According to transition-state theory on r2SCAN+rVV10, one He atom in amorphous-phase Al$_{2}$SiO$_{5}$ (bottleneck of one cell, ring = 3 Al + 3 Si + 6 O, d(bottleneck center–nearest atom) = 1.71 Å in the unperturbed host, guest–host d$_{min}$ = 2.24 Å for He···O) (remark: not checked against measurements; a learned potential made the glass; uncertain by an order of magnitude or more; a real film may be far more permeable) has a log10 of that cell's dilute-gas permeability in mol/(m s Pa) at 25 °C of -25.7, a log10 of that cell's dilute-gas permeability in mol/(m s Pa) at 200 °C of -21.1, a log10 of that cell's dilute-gas permeability in mol/(m s Pa) at 400 °C of -18.8 and a log10 of that cell's dilute-gas permeability in mol/(m s Pa) at 900 °C of -16.4.
At the transition-state theory on r2SCAN+rVV10 level, one Ne atom in amorphous SiO2 (remark: not checked against measurements; a learned potential made the glass; uncertain by an order of magnitude or more) shows a base-10 logarithm of the dilute-gas permeability P in mol/(m s Pa) at 25 °C, median across 5 cells of -18.3.